Calculated properties

Within LDA, ordered K0.5Li1.5O (space group Pn-3m, cubic) is found to have an enthalpy of formation of -1.5 eV atom⁻¹.

zirconium monogermanide (space group Fm-3m, cubic) was studied in PBEsol, where its enthalpy of formation equals -0.8 eV atom⁻¹.

Within r2SCAN+SOC, ordered Ba0.5Ca0.5PtN (space group P-4m2, tetragonal) is found to have an enthalpy of formation of -0.8 eV atom⁻¹.

Within PBEsol, beryllium mercury zinc sulfide (BeHgZnS3) (space group Imm2, orthorhombic) is found to have an enthalpy of formation of -0.7 eV atom⁻¹.

Within vdW-DF3-opt1, ordered Mg0.25Hg0.75S0.5Te0.5 (space group Pm, monoclinic) (remark: doubtful: it includes the strain energy of another functional's geometry) is found to have an enthalpy of formation of -0.3 eV atom⁻¹.

MgSc2ZrO (space group P4/mmm) was studied in r2SCAN, where its enthalpy of formation equals -1.3 eV atom⁻¹.

Within LDA, HgMg3S4 (space group R3m) (remark: doubtful: it includes the strain energy of another functional's geometry) is found to have an enthalpy of formation of -1.2 eV atom⁻¹.

Within PBEsol, Ga2AlB2P5 (space group Cm, monoclinic) is found to have an enthalpy of formation of -0.3 eV atom⁻¹.